Formula & Space group & Theory & Result \\
\hline
Mn$_{4}$Sn$_{7}$Tm$_{4}$ & I4/mmm, #139 & r2SCAN & modulus of rigidity (G) 47.7 GPa; Young's modulus 117 GPa; Poisson coefficient 0.22; theoretical density 8.63 g/cm³; B 70.6 GPa; elastic anisotropy index Aᵁ 0.06 \\
AuGa$_{2}$Pd$_{8}$ & Immm, #71 & r2SCAN & mean Bader atomic volume of palladium 16.1 Å³; mean Bader atomic volume of gold 17.2 Å³; mean Bader atomic volume of gallium 11.3 Å³ \\
Y3RuGe2 & Pnma & r2SCAN & Y 4d electron count per atom (filled states) 2.0; yttrium 4d band centre (filled states only, Fermi level at zero) -1.91 eV; Ru 4d electron count per atom (filled states) 7.5; ruthenium 4d band centre (filled states only, Fermi level at zero) -2.01 eV; Ge 4s electron count per atom (filled states) 1.4; germanium 4s band centre (filled states only, Fermi level at zero) -8.47 eV \\
In2SnMoO8 & Cmmm & r2SCAN & closest Mo–O contact distance 1.91 angstrom; closest Sn–O contact distance 1.97 angstrom; closest In–O contact distance 2.11 angstrom \\